{"formula": "the reaction Al(C2H5)3* → Al(C2H5)2* + C2H5* on Al/Ir-terminated IrAl(110) precovered with 6.8 Cl per nm²", "case": "1.02 nm² cell", "xc": "rev-vdW-DF2", "remark": "the saddle is mainly another motion than the bond's breaking", "Al–C distance in the transition state, breaking bond [Å]": 3.43, "magnitude of the imaginary vibrational wavenumber at the saddle point, slab kept rigid [cm^-1]": 16, "net Bader charge of the adsorbate at the transition state [e]": 0.64, "ZPE(TS) − ZPE(reactant state) [eV]": -0.01}
{"formula": "SiH3Cl* → SiH3* + Cl* on Ni/Si-terminated NiSi(111) with 2.6 preadsorbed PF3 per nm²", "case": "1.16 nm² cell", "xc": "r²SCAN+rVV10//rev-vdW-DF2", "remark": "the same calculation in rev-vdW-DF2 missed its lab check on clean surfaces' barriers", "reverse activation energy relative to the separately adsorbed products [eV]": 2.24}
{"formula": "antipolar Pbca Hf0.5Zr0.5O2 (211) slab in vacuum (5 cation layers)", "case": "indexed on a 10.0 × 5.2 × 5.1 Å cell, Hf and Zr in alternate planes, at +3% biaxial strain, bare", "xc": "r²SCAN+rVV10", "remark": "not checked against measurements; it may have no barrier to the lower form; only metastable", "average bond length of 2-fold coordinated O at the surface with the higher vacuum level [Å]": 2.01, "mean Bader charge on O atoms coordinated to 2 cations on the higher-vacuum-level face [e]": -1.27, "average bond length of 3-fold coordinated O at the surface with the higher vacuum level [Å]": 2.15, "mean Bader charge on O atoms coordinated to 3 cations on the higher-vacuum-level face [e]": -1.34, "average bond length of 4-fold coordinated O at the surface with the higher vacuum level [Å]": 2.22, "mean Bader charge on O atoms coordinated to 4 cations on the higher-vacuum-level face [e]": -1.35}
{"formula": "(2×1)-reconstructed Si(100) carrying one H on every dimer atom", "case": "etch step (*Si)2SiI2 + I(g) → (*Si)SiI3 + *Si• (I• breaking the Si-Si back bond; once the site has reacted with 1 HI), 1.18 nm² cell", "xc": "HSE06-D3(BJ)//r²SCAN+rVV10", "remark": "this method missed its lab check on barriers; a barrierless path may exist; a structure isn't fully relaxed; its electronic state is in doubt; semilocal DFT tends to lower or remove radicals' barriers; without the halogen atom's spin-orbit coupling", "saddle-point energy relative to the separated reactants [eV]": -0.32}
{"formula": "tetragonal Ru2Al3", "sg": "I4/mmm", "case": "C in an interstitial position (C_i), most stable site, C next to 2 Al and 4 Ru", "xc": "r2SCAN", "closest C-Al contact [Å]": 1.96, "closest C-Ru contact [Å]": 2.07, "shortest distance from C to any Al site of the undistorted host lattice [Å]": 1.54}
{"formula": "a Si vacancy with added H near the interface of pseudomorphic Si0.5Ge0.5 on Si(001)", "case": "3.4 Å into the Si from interface 1", "xc": "HSE06", "remark": "one site in one model; not checked against measurements", "H binding energy at fixed charge state q = +1 (free-atom reference, positive = bound) [eV]": 3.09, "H binding energy at fixed charge state q = 0 (free-atom reference, positive = bound) [eV]": 3.04, "H binding energy at fixed charge state q = -2 (free-atom reference, positive = bound) [eV]": 2.62, "binding energy with respect to free atomic hydrogen (positive if favorable) for a Fermi level at the Si0.5Ge0.5 valence band edge [eV]": 3.04, "H removal energy referenced to the free atom at EF = (Ec + Ev)/2 of Si0.5Ge0.5 (positive if bound) [eV]": 2.99, "energy released on binding a free H atom with the Fermi level at the bottom of the Si0.5Ge0.5 conduction band [eV]": 2.62}
{"formula": "non-crystalline In–Ga–Zn oxide with [In]:[Ga]:[Zn] = 3:1:1", "case": "In atom (with a share of the trapped electrons; neighbours O at 2.15, 2.17 and 2.26 Å; nearest metal Zn at 2.52 Å; 2.68 Å from the defect) at interstitial H (charge -1; as a hydroxyl; nearest metals In at 2.4 Å, In at 2.7 Å, In at 2.7 Å, In at 3.0 Å and Ga at 3.2 Å)", "xc": "HSE06 ΔSCF on r²SCAN geometries", "remark": "not checked against measurements; a learned potential made the glass; the structure isn't a minimum in HSE06; it may ionize in a larger cell; metals trap two of the electrons, and in HSE06 such forms are almost never as stable as charge +1; without the cell's charged background, about 0.2 eV higher per unit of positive charge", "XPS chemical shift ΔEb of the In 3d level relative to its mean in the defect-free film [eV]": -0.40}
{"formula": "cubic Cu2O", "sg": "Pn-3m", "case": "defect pair of a N atom occupying an O lattice site and a N atom occupying an O lattice site (N_O–N_O), in its lowest form at each charge", "xc": "DD-r²SCAN", "remark": "the supercell may bias an open shell's anisotropy; not checked against measurements", "lowest principal elastic dipole moment at charge -1 and EF = Ev (positive sign: defect expands the lattice) [eV]": -3.6, "intermediate principal value of the elastic dipole tensor (positive = expansive) for charge state -1, Fermi level at the VBM [eV]": -2.1, "elastic dipole tensor, max. principal value (q = -1, EF at VBM, > 0 for expansion) [eV]": -2.1}
{"formula": "Ta2C", "sg": "P-3m1", "case": "dissolved Mg, rich limits set by the pure elements or spontaneous vacancies, ignoring other compounds", "xc": "PBEsol on r²SCAN geometries", "remark": "not checked against measurements", "activation energy for interstitial diffusion at equilibrium under Ta-rich conditions, referenced to the most stable site [eV]": 7.63, "activation energy for interstitial diffusion at equilibrium under C-rich conditions, referenced to the most stable site [eV]": 8.63}
{"formula": "a Ga vacancy near the interface of Si3N4 on the polar faces of Al0.25Ga0.75N", "case": "3.2 Å into the Al0.25Ga0.75N from interface 1, the metal face, (0001), of Al0.25Ga0.75N against Si3N4, at a site bonded to 4 N", "xc": "HISS", "remark": "one site in one model; a metastable level in HSE06; the defect moves or rebonds away from this site; includes a wider rearrangement of the stack; the same calculation in HSE06 missed its lab check", "energy of the +3/+2 transition level relative to the valence-band edge of Al0.25Ga0.75N [eV]": 1.60}
{"formula": "4H-SiC", "case": "defect pair of a Be atom occupying a Si lattice site and a Mg atom occupying a Si lattice site (Be_Si–Mg_Si), 4H polytype, charge 0, spin 1, on the hexagonal site of Si and the hexagonal site of Si, about C1 symmetry, nucleus: Be with 3 C at 1.79 to 1.82 Å, part of the defect, 3.6 Å from the atom with the most spin", "xc": "PBEsol on HSE06 geometries", "remark": "may be spin-contaminated", "isotropic hyperfine coupling constant for ⁹Be [MHz]": 0.19, "⁹Be anisotropic hyperfine parameter b (A∥ = a + 2b) [MHz]": 0.05, "⁹Be quadrupole coupling constant [MHz]": 1.31, "net unpaired spin inside the atomic Voronoi polyhedron [electrons]": 0.006}
{"formula": "Cl adsorbed on clean Ir(100), coverage 20.4 nm⁻²", "case": "1.18 nm² cell", "xc": "r²SCAN+rVV10", "remark": "a rebuilt layer, which a real surface needn't reach; r2SCAN+rVV10's magnetism here may be an artefact", "mean Bader charge before modification of surface Ir bonded to 1 Cl of the added atoms [e]": -0.06, "post-modification mean Bader charge of surface Ir bound to 1 added Cl [e]": 0.18, "mean Ir–Ir back-bond length before modification, for back bonds that stay intact, surface Ir bonded to 1 of the added Cl [Å]": 2.665, "average length of the unbroken Ir–Ir back bonds after surface modification, for surface Ir atoms with 1 added Cl attached [Å]": 2.649}
{"formula": "P-4m2 phase of GaAlAs2 with beryllium substituted for 6.25% of its aluminum atoms (6.8×10²⁰ dopants per cm³)", "case": "ordered alloy, periodic array of neutral dopants, at the undoped r2SCAN lattice, no spin-orbit coupling", "xc": "HSE06 on r²SCAN geometries", "remark": "not checked against measurements", "number of free holes per dopant atom": 1, "computed band gap of the pristine host [eV]": 1.825}
{"formula": "(101) surface of α-cristobalite SiO2 with 4.9 Q³ silanols/nm²", "case": "band of the rock of CH3 bonded to O (4 modes per cell) at the reacting site after the step O-Hf(OMe)3* → O-HfH(OMe)2* + H2C=O (earlier: Hf(OMe)4 monomer binds at O-H and loses OMe as MeOH), 1.6 nm² cell", "xc": "PBEsol", "remark": "such values missed their lab check in r2SCAN+rVV10; another conformer than in r2SCAN+rVV10; the product may have lower forms", "intensity-weighted harmonic frequency ΣI_iω_i/ΣI_i [cm^-1]": 1131}
{"formula": "tetragonal Nb4N3", "sg": "I4/mmm", "case": "chlorine trapped by the nitrogen vacancy, the lowest of the inequivalent N sites, Cl next to 6 Nb and 8 N, including the vacancy's formation, Cl taken from Cl2 gas, removed N referred to the pure element", "xc": "PBEsol on rescaled r²SCAN geometries", "remark": "not checked against measurements", "solution energy E_sol excluding zero-point energy [eV]": 4.19, "solution energy including r2SCAN zero-point energy [eV]": 4.23}
{"formula": "the gas-phase protolysis SiH2ClCH3 + H2 → SiH3Cl + CH4", "xc": "PBE0-D3(BJ)//ωB97X-D3(BJ)", "ΔrH(298 K) [kJ/mol]": -5.3}